Computed values

A Cl atom (bonded to 3 Ta of the surface) of reacted TaCl5 (split into Cl3Ta (on Ta) and 2 × Cl (on Ta)) on bare Ta(110) (coverage 0.81 per nm²) was studied in r2SCAN+rVV10 (remark: other products may be lower), where its shortest Cl(adsorbate)–Ta(surface) bond length equals 2.55 Å, its largest Cl(adsorbate)–Ta(surface) bond distance equals 2.58 Å and its vertical distance above the highest heavy atom of the adsorbate-free surface equals 1.9 Å.
Within ωB97M-V/SMD//B3LYP-D4, the attack of HF on Si(OH)3-OGa(OH)2(H2O) (a cluster representing gallium silicate) that breaks the Si–O bond in water (3 additional explicit water molecules, 1 M etchant, associative mechanism) (remark: this method missed its lab check; includes the metal's uptake of water; the metal may hold too few waters; forms with a further bridge, which can be much lower, were left out) is found to have a ΔGRC relative to isolated reactants (T = 25 °C) of -13.0 kJ/mol.
acac loss from adsorbed Ir(CH2CH)(C2H4)(acac), giving Ir(CH2CH)(C2H4)* + acac*, on Ir(100) (acac: acetylacetonate) was studied in RPBE//rev-vdW-DF2 (remark: this method puts whole depositions too far uphill), where its reaction energy with each species adsorbed separately equals -0.56 eV.
gaseous SiF3(NEtMe) (name: (ethylmethylamino)trifluorosilane) was studied in G0W0@ωB97X-D3(BJ)//ωB97X-D3(BJ), where its IE of occupied level 1, numbered from the top with degenerate levels merged equals 9.7 eV, its IE of occupied level 2, numbered from the top with degenerate levels merged equals 12.8 eV, its IE of occupied level 3, numbered from the top with degenerate levels merged equals 13.3 eV, its IE of occupied level 4, numbered from the top with degenerate levels merged equals 13.8 eV, its IE of occupied level 5, numbered from the top with degenerate levels merged equals 14.4 eV and its IE of occupied level 6, numbered from the top with degenerate levels merged equals 14.9 eV.
Within r2SCAN, an O atom (bonded to 1 Ga and 2 Zn; 3.50 Å from the defect) at an O vacancy holding one H (charge +1; as H on metal; the missing O was bonded to 1 Ga and 3 Zn; nearest metals Ga at 1.8 Å, Zn at 2.0 Å, Zn at 2.5 Å, Zn at 2.7 Å and Ga at 3.2 Å) in amorphous Ga-Zn oxide (Ga:Zn = 1:5) (remark: not checked against measurements; a learned potential made the glass; without the cell's charged background, about 0.2 eV higher per unit of positive charge; with the core hole its sign may differ) is found to have an initial-state chemical shift of the O 1s binding energy from its mean in the defect-free film of -0.33 eV and an initial-state oxygen 1s core-electron binding energy minus that of the same atom without the defect of -0.25 eV.
Within rev-vdW-DF2, a single Os atom adsorbed on Si(111) with a monolayer of Cl (one atop each top-layer Si atom) (remark: the same calculation in r2SCAN+rVV10 missed its lab check on metal adatoms; the adatom is metastable, as it's lower once it enters or rearranges the surface; it lies within the top layers, so is no ordinary adatom) is found to have an Ead, free-atom reference (negative for exothermic adsorption) of -5.329 eV.
Within optB88-vdW//rev-vdW-DF2, the reaction Al(C2H5)2(Cp)* → Al(C2H5)2* + (Cp)* on Al/Cu-terminated θ-CuAl2(101) (remark: this method puts whole depositions too far uphill) is found to have a reaction energy with each species adsorbed separately of -0.06 eV.
F on O's site next to F on O's site in rutile TiO2 [P42/mnm] (charge 0, spin 1, about C2 symmetry, nucleus: Ti with 6 O at 2.00 to 2.03 Å, with the most spin, mean of 2 alike) was studied in r2SCAN on HSE06 geometries (remark: hardly checked against measurements for such a metal; the orbital term is left out, and may be large; in a test radical the isotropic part was over 25% off the all-electron value), where its A_dip(⁴⁷Ti) (A∥ = A_iso + 2A_dip) equals 4.04 MHz.